Computed values

With the study of adsorption in HSE06+D4 (starting from r²SCAN+rVV10's structures), we obtain for the (0001) CuP2SbTe6 surface (No. 148) (remark: at this coverage) a HSE06+D4 adsorption energy of hydrogen of 0.83 eV.